Simulation summary

Within LDA, a nanosheet of Cr₃S₄ is found to have a vacuum work function of 5.24 eV.
Within LDA, orthorhombic BaPbHf₂O₆ [Amm2] (remark: without LO-TO splitting) is found to have a maximum zone-center phonon frequency (no LO-TO splitting) of 770 cm-1.